Computed values

- Ti4MoN5 (C2/m), (100) surface, 17.2 Å film: PBEsol surface energy per unit area 2.91 J/m²
- SnSiO4 (Cmmm), (010) surface, 12.9 Å film: r2SCAN surface energy per unit area 1.42 J/m²
- half-Heusler YPtBi, (110) surface, slab thickness = 7.2 Å: PBE surface energy per unit area 1.01 J/m²
- LaFe₂AsN (Cmcm), (100) surface, slab thickness = 5.8 Å: BLYP (remark: doubtful: it includes the strain energy of another functional's geometry) surface energy per unit area 1.29 J/m²
- Ti₂PtPdSi₂ (Pmn2₁), (100) surface, slab thickness = 3.8 Å: MACE-MPA-0 (machine-learned potential) surface energy per unit area 1.99 J/m²
- Co₃Ge₂ (P6̄m2), (112̄0) surface, slab thickness = 7.7 Å: PBEsol surface energy per unit area 1.74 J/m²
- PtNiGe2 (Pmn21), (100) surface, 5.4 Å film: PBE (remark: doubtful: it includes the strain energy of another functional's geometry) surface energy per unit area 1.24 J/m²
- theta-Al₂O₃, (001) surface, slab thickness = 16.4 Å: PET-OMAD-S (machine-learned potential) surface energy per unit area 1.68 J/m² [lab value: Al2O3 (phase not stated): mean surface energy = 0.905 J/m² (face)]
- PbSnSTe (R3m), (112̄0) surface, slab thickness = 6.6 Å: PBE surface energy per unit area 0.33 J/m²
- TaVP2 (Imm2), (010) surface, 9.9 Å film: PBE surface energy per unit area 2.66 J/m²
- dhcp Pd (P6₃/mmc), (101̄0) surface, slab thickness = 4.7 Å: MACE-MPA-0 (machine-learned potential) surface energy per unit area 1.35 J/m² [lab value: Pd (fcc, Fm-3m): mean surface energy = 2.1 J/m²]
- L12 YIn₃, (111) surface, slab thickness = 10.5 Å: LDA (remark: doubtful: it includes the strain energy of another functional's geometry) surface energy per unit area 0.94 J/m²
- L12-ordered Au₃Cu, (111) surface, slab thickness = 6.9 Å: PBEsol surface energy per unit area 1.09 J/m²
- NaAgCl₂ (P4/mmm), (110) surface, slab thickness = 11.0 Å: LDA (remark: doubtful: it includes the strain energy of another functional's geometry) surface energy per unit area 0.31 J/m²
- Fe₂Ni (Cmme), (110) surface, slab thickness = 3.5 Å: PBEsol (remark: doubtful: the cell's symmetry or starting geometry may have kept it from a lower structure) surface energy per unit area 2.75 J/m²
- PdPt₅Ge₃ (Amm2), (010) surface, slab thickness = 5.9 Å: PBEsol surface energy per unit area 1.61 J/m²
- α-cristobalite SiO₂, (001) surface, slab thickness = 7.0 Å: PBE+rVV10L (remark: doubtful: it includes the strain energy of another functional's geometry) surface energy per unit area 2.05 J/m² [lab value: SiO2 (amorphous): mean surface energy = 0.259 J/m² (296 K, surface in air, HF solution calorimetry)]
- Mo3Ru3Co (R3m), (11-20) surface, 5.4 Å film: PET-OMat-S (machine-learned potential) surface energy per unit area 2.39 J/m²
- AgCuIn₄ (Cmme), (110) surface, slab thickness = 4.7 Å: PET-OMat-S (machine-learned potential) surface energy per unit area 0.48 J/m²
- ScP (P6₃/mmc), (112̄0) surface, slab thickness = 3.7 Å: PET-MAD-S 1.6 (machine-learned potential) surface energy per unit area 1.13 J/m²
- ordered In₀.₅Ga₀.₅P₀.₅As₀.₅ (R3m), (112̄0) surface, slab thickness = 8.3 Å: revPBE+D3(BJ) (remark: doubtful: it includes the strain energy of another functional's geometry) surface energy per unit area 0.87 J/m²
- MnNiTe2 (R-3m), (11-20) surface, 3.8 Å film: PBEsol (remark: doubtful) surface energy per unit area 0.57 J/m²
- CrTaO4 (Cmmm), (100) surface, 6.5 Å film: PET-OMat-S (machine-learned potential) surface energy per unit area 1.58 J/m²
- fcc Co, (001) surface, slab thickness = 8.8 Å: PBE surface energy per unit area 2.49 J/m² [lab value: Co (Fm-3m): mean surface energy = 2.282 J/m² (high temperature, near melting point)]